Q: What does r²SCAN on HSE06 geometries give for an Y<sub>Hf</sub>-W<sub>Hf</sub> pair in ZrHfO<sub>4</sub> [Pc] (polar orthorhombic phase, Hf and Zr in alternate (001) planes, charge -1, spin 1, about C1 symmetry, nucleus: O with 1 W at 2.04 Å, 1 Hf at 2.13 Å and 1 Zr at 2.15 Å, 2.04 Å from the atom with the most spin) (remark: in a test radical the isotropic part was over 25% off the all-electron value)?
A: The a<sub>iso</sub>(¹⁷O) is -2.19 MHz and the uniaxial hyperfine constant b of the oxygen-17 nucleus (A∥ = a + 2b) is 2.07 MHz.